- hexagonal La2O3 in P-3m1, Ti on La's site, charge +2, spin 1/2, about Cs symmetry, nucleus: La with 7 O at 2.35 to 2.83 Å, 4.98 Å from the atom with the most spin, mean of 2 alike: DFT-HSE06 (remark: the isotropic part lacks core polarization) isotropic ¹³⁹La hyperfine coupling a 1.88 MHz, axial ¹³⁹La hyperfine coupling b (A∥ = a + 2b) 0.61 MHz